With PBEsol+D3, we obtain for As on the Se site (As_Se) (next to 4 Cd) in Cd3Hg3S4Se2 [P3m1] (1 in 6) (remark: doubtful: the moment doesn't fit the electron count, so bands are partly filled on this k-mesh) a net spin magnetic moment per cell of 0.540 μB and a largest local spin magnetic moment μ_spin of 0.184 μB.

Calculations on a neutral vacant Mg site (Va_Mg) in Mg2CrCo3S8 (magnesium chromium cobalt sulfide) [R-3m] (28-atom cell) with PBEsol (remark: not the ground state) yield a net spin magnetic moment per cell of 4 μB and a largest local spin magnetic moment μ_spin of 2.647 μB.

With TASK, we obtain for Pb substituting for Na in NaVO2F2 [P21] (1 in 4) a net spin magnetic moment per cell of 0.997 μB and a largest local spin magnetic moment μ_spin of 0.529 μB.

Calculations on Cr on the Mo site (Cr_Mo) in Na3MoCl6 (sodium molybdenum chloride) [P-31c] (1 in 4) with LDA (remark: doubtful) yield a net spin magnetic moment per cell of 6 μB and a largest local spin magnetic moment μ_spin of 2.962 μB.

Calculations on Zr on the Cu site (Zr_Cu) in chalcopyrite CuBS2 (1 in 10) with LDA (remark: doubtful: the moment doesn't fit the electron count, so bands are partly filled on this k-mesh) yield a net spin magnetic moment per cell of 1.37 μB and a largest local spin magnetic moment μ_spin of 0.770 μB.

With r²SCAN, we obtain for H on the O site (H_O) in rhombohedral LaNiO3 (1 in 24) (remark: doubtful) a net spin magnetic moment per cell of 7.504 μB.

Calculations on a neutral Li interstitial in BiCrF6 [R-3] (32-atom cell) with r2SCAN+rVV10 yield a net spin magnetic moment per cell of 13 μB and a largest local spin magnetic moment μ_spin of 2.791 μB.

Calculations on Cu on the Zn site (Cu_Zn) in LiNbO3-type ZnTiO3 (1 in 8) with optB88-vdW yield a net spin magnetic moment per cell of 0.999 μB and a largest local spin magnetic moment μ_spin of 0.579 μB.

Calculations on a neutral native Cl interstitial (Cl_i) in PbCl2-type EuCl2 (24-atom cell) with HSE06 yield a net spin magnetic moment per cell of 55 μB and a largest local spin magnetic moment μ_spin of 6.926 μB.

Calculations on a neutral vacant P site (Va_P) (4-fold site) in AlBP2 [Pmn21] (32-atom cell) with r²SCAN yield a net spin magnetic moment per cell of 1 μB and a largest local spin magnetic moment μ_spin of 0.295 μB.

With r²SCAN, we obtain for a neutral vacant In site (Va_In) (site 7 of 7) in In7AlP4As4 [Pm] (32-atom cell) (remark: doubtful: the moment doesn't fit the electron count, so bands are partly filled on this k-mesh) a net spin magnetic moment per cell of 1.556 μB and a largest local spin magnetic moment μ_spin of 0.349 μB.

Calculations on Nb on the Zn site (Nb_Zn) in wurtzite ZnS [P63mc] (1 in 18) with r²SCAN yield a net spin magnetic moment per cell of 2.998 μB and a largest local spin magnetic moment μ_spin of 1.692 μB.